DFT results

B3LYP-D4/C-PCM with 12 explicit outer waters gives aqueous-phase [Fe(CH2N5)(OH)(H2O)4] (octahedral, quintet, ligand bound by 1 ring N; ligand, in any protonation state: 5-aminotetrazolate) an average distance between Fe and the coordinating ring N of the ligand of 2.157 Å, a mean Fe–O(hydroxo) distance of 2.016 Å, an average Fe–O_w bond distance of 2.262 Å, a n_HB donated to outer-shell waters of 7 and a no. of H-bonds accepted from outer H₂O of 7.